DFT results

amorphous Si3N4 surface with 4.3 NH2 nm⁻² and 4.3 NH nm⁻², reaction N-H* + HfCl4 → N-HfCl3* + HCl at a full inhibitor layer of pivalic acid (bound by tBuCOOH + NH2* → C5H9O2* + NH3; 3.4 per nm²), surface cell area 1.16 nm², p = 10 Pa / transition-state theory on r2SCAN+rVV10 (remark: not checked against measurements; from a constrained structure, not a true saddle; its edge-sharing tetrahedra may be unusually reactive; one patch of a glass that a learned potential made; the slab has a lower form; with estimated vibrations) / Arrhenius activation energy of the reaction from the adsorbed state (250 °C): 3.37 eV / log10 of the prefactor of the reaction from the adsorbed state in s⁻¹ (250 °C): 10.8 / log10 of the rate constant of the reaction from the adsorbed state in s⁻¹ (250 °C): -21.7 / log10 of the reaction probability per collision (250 °C): -35.6
Al(Me-AMD)(C2H5)2 adsorbed on Al/Rh-terminated RhAl(110), Me-amd: N,N'-dimethylacetamidinate / rev-vdW-DF2 / shortest bond from adsorbate Al to surface Rh: 2.50 Å / shortest bond from adsorbate Al to surface Al: 3.08 Å / shortest bond from adsorbate N to surface Al: 2.04 Å / shortest bond from adsorbate N to surface Rh: 2.19 Å / Al-C bond length within the adsorbate: 2.01 Å / longest C-C bond length within the adsorbate: 1.53 Å